- an O vacancy near the interface of amorphous HfO2 on amorphous InGaZn4O7, 4.0 Å into the amorphous InGaZn4O7 from interface 2, at a site bonded to 1 Ga + 2 Zn: HISS (remark: one site in one model; one charge is only metastable; the glass itself may hold the carrier; includes a wider rearrangement of the stack; not converged with the cell's size; a lower structure may be missing; the same calculation in HSE06 missed its lab check) transition level above valence band of amorphous InGaZn4O7 (+2/+1) 3.85 eV
- V_O defect in the interface region of a-Al2O3 on a-InGaZn4O7, a-InGaZn4O7 side, 2.6 Å from interface 2, site with 3 In nearest neighbors: DFT-r2SCAN (remark: one site in one model; one charge is only metastable; the glass itself may hold the carrier; the same calculation in HSE06 missed its lab check) transition level above valence band of amorphous InGaZn4O7 (+1/0) 1.47 eV